Calculated properties

Task: estimate the r²SCAN result for Rb₂K₂MgP₂ (rubidium potassium magnesium phosphide) (space group No. 166).
Answer: bulk modulus 16 GPa